{"formula": "4H-carborundum", "case": "complex formed by aluminum at the silicon position and vanadium at the silicon position, 4H, q = 0, Si site with 4 C at 1.89–1.90 Å and Si site with 4 C at 1.88–1.89 Å", "xc": "r2SCAN", "remark": "such values missed their lab check", "C 1s initial-state CLS (binding-energy scale, perfect-crystal reference) of one atom at a distance of 1.2 Å from the defect centre [eV]": -0.02, "mean C 1s BE shift vs. defect-free bulk in the initial-state approximation (2 atoms 2.5 Å from the defect centre, lower-valued of 2 groups at this distance) [eV]": -0.69, "C 1s BE(defective) − BE(pristine), initial state only, 2-atom mean for the higher-valued of 2 kinds of site at 2.5 Å from the defect centre [eV]": 0.27, "Si 2p binding-energy shift from the defect-free crystal in the initial-state approximation (average of 2 atoms 2.7 Å from the defect center) [eV]": 0.00, "C 1s initial-state CLS (binding-energy scale, perfect-crystal reference) of one atom at a distance of 3.3 Å from the defect centre [eV]": 0.29, "C 1s initial-state CLS (binding-energy scale, perfect-crystal reference) of one atom at a distance of 3.4 Å from the defect centre [eV]": -0.63}